DFT results

Crystal & Space group & System & Theory & Remark & Change in the relaxed work of separation per Sb atom (its segregation energy from the crystal to the new surface, negative if it embrittles) [eV] & Relative change in the relaxed work of separation (from the pure crystal's) [%] \\
\hline
Cu & Fm-3m, cubic & cleavage fracture on a (111) plane decorated with Sb_Cu substitutional defects, 4.52 Sb per nm² or 1 per 4 primitive cells of the plane, neutral cell, cut between atomic planes 2.06 Å apart & RPBE on rescaled r2SCAN geometries & the same calculation in r2SCAN missed its lab check & -1.61 & -49.7 \\